DFT results

hexagonal InPtYb [No. 189] / r²SCAN (remark: metallic, and in good metals electrons carry most of the heat) / bulk over shear modulus 2.85 / longitudinal sound speed 3.35 km/s / transverse sound speed 1.64 km/s / mean sound speed 1.84 km/s / Debye temperature 197 K / minimum lattice thermal conductivity 0.48 W/(m K)
tetragonal Ga₅Mn₂Nb [No. 139] / r²SCAN / energy of formation -0.2 eV per atom
BiZrS2 [C2/c] / r²SCAN / quadrupole coupling size (Zr) 18.1 MHz / highest NQR line (Zr) 5.39 MHz / field gradient Vzz (S) 5.36 ×10²¹ V/m² / field gradient's asymmetry (S) 0.05 / quadrupole coupling size (S) 8.99 MHz / highest NQR line (S) 4.50 MHz
tetragonal As₃Ca₂Ni₄Pt [No. 115] / r²SCAN / states at the Fermi level per eV per atom of its element (Ca 3d) 0.28 / states at the Fermi level per eV per atom of its element (Ni 3d) 0.91 / states at the Fermi level per eV per atom of its element (Pt 5d) 0.73 / states at the Fermi level per eV per atom of its element (As 4s) 0.043 / states at the Fermi level per eV per atom of its element (As 4p) 0.47
triclinic C₁₄H₁₈Cu₂N₂O₁₄ [No. 2] / r2SCAN+rVV10 / mean Bader charge (N) -1.30 e / mean Bader charge (H) 0.47 e / mean Bader charge (Cu) 1.24 e / mean Bader charge (C) 0.65 e / mean Bader charge (O) -1.25 e
monoclinic Li₃MoO₈P₂ [No. 12] / r2SCAN+U / field gradient Vzz (Mo) 3.42 ×10²¹ V/m² / field gradient's asymmetry (Mo) 0.80 / quadrupole coupling size (Mo) 1.82 MHz / highest NQR line (Mo) 0.497 MHz / field gradient Vzz (P) -2.62 ×10²¹ V/m² / field gradient's asymmetry (P) 0.04
cubic O₇P₂Zr [No. 205] / r²SCAN / elastic constant (C11) 238 GPa / elastic constant (C12) 86.0 GPa / elastic constant (C44) 39.1 GPa
RhCuZnGa [Pmmm] / r²SCAN / shear modulus 40.8 GPa / Young's modulus 113 GPa / Poisson ratio 0.39 / density 9.53 g/cm³ / hydrostatic bulk modulus 167 GPa / universal anisotropy index 9.5